When Fr2LiPuBr6 (space group Fm-3m) is calculated with r²SCAN+rVV10 shifted to the HSE06 gap, the threshold energy for direct absorption of 10 per micrometer is 5.84 eV, the α_direct at λ = 589 nm is 0.00 per μm and the ideal solar cell efficiency η (thickness L = 0.5 μm, direct absorption) is 0.3 %.